Simulation summary

Crystal & Space group & Theory & ΔE_f [eV per atom] \\
\hline
Na2Ni5O10 & C2/m & r2SCAN+U & -1.1 \\